dhcp Co(10-10) slab in #194, slab thickness = 4.3 Å; r2SCAN meta-GGA; density of electronic states g(E) within roughly 0.2 eV on either side of the Fermi level 0.769 states/eV per atom; spin polarization ratio near the Fermi energy -63.52 %; maximum local spin moment 1.961 μ_B